Simulation summary

KAg3Mn(CN)6 [P312] by r²SCAN → conduction-band density-of-states effective mass 0.76 mₑ, effective DOS Nc (T = 300 K) 1.6e+19 cm^-3, CB1–CB2 separation within the CBM spin channel 0.00 eV, mh 12 mₑ, m*_DOS,h 8.9 mₑ, valence band effective density of states Nv at room temperature 6.7e+20 cm^-3
PtTi3S8 [R-3m] by r²SCAN+rVV10 → Pt–S nearest-neighbor distance 2.41 Å, Ti–S nearest-neighbor distance 2.41 Å